Computed values

| formula | space group | case | method | remark | formation energy [eV/atom] |
|---|---|---|---|---|---|
| SrZnNF | P4/nmm, #129 | - | AM05 | - | -1.7 |
| AuCuSn2 | P-3m1 | - | GGA-PBEsol | - | -0.2 |
| In2GaP3 | Imm2, #44 | - | PBE+D3(BJ) | doubtful: it includes the strain energy of another functional's geometry | -0.2 |
| Na4MgTe2Cl2 | I4/mmm, #139 | - | PBE+D3(BJ) | - | -1.3 |
| GeBiSbTe4 | Cm, #8 | - | rev-vdW-DF2 | - | -0.1 |
| ZrPtSi | Pnma, #62 | - | GGA-PBEsol | - | -1.2 |
| Sn3S2Se4 | Cm, #8 | - | MACE-MPA-0+D3(BJ) (machine-learned potential) | - | -0.5 |
| InAl2N3 | Cm, #8 | - | LAK | doubtful: it includes the strain energy of another functional's geometry | -1.1 |
| ZrCuSiAs | P4/nmm, #129 | - | r2SCAN meta-GGA | - | -0.7 |
| ScInSe3 | P3m1, #156 | sheet, 1L | PET-OMat-S+D3(BJ) (machine-learned potential) | - | -1.0 |
| BaZrGe2 | Pmn21 | - | DFT-LDA | - | -0.6 |
| SrPbHfTiO6 | Pmmm | - | r²SCAN+rVV10 | doubtful: it includes the strain energy of another functional's geometry | -3.2 |